First-principles data

amorphous Si3N4 functionalized with NH2 (4.3/nm²) and NH (4.3/nm²), etch step (*N)SiF3 + HF(g) + HF(g) → *NH + HF(g) + SiF4(g) (HF breaking the last Si-N back bond, with a second HF as the proton's relay; once the site has reacted with 2 HF), at the silicon atom originally bound to fluorine at 1.57, 1.58 and 1.59 Å and to nitrogen at 1.68 Å, with the 1.68 Å bond being cleaved, 1.16 nm² slab model by r2SCAN+rVV10 (remark: one patch of a glass that a learned potential made; one site of one small amorphous model; the reference surface relaxed to a lower form; the saddle covers only a later part of the step; the surface is metastable, as it has a lower form) -> Si-F distance at the transition state (a bond that the reaction forms) 2.49 Å, F-H distance at the transition state (a bond that the reaction forms) 1.22 Å, N-H distance at the transition state (a bond that the reaction forms) 1.02 Å, transition-state F-H bond length, shorter of the two bonds broken 1.08 Å, F···H distance in the TS, longer of the two bonds that break 1.72 Å, silicon–nitrogen separation in the transition state for the bond that breaks 3.83 Å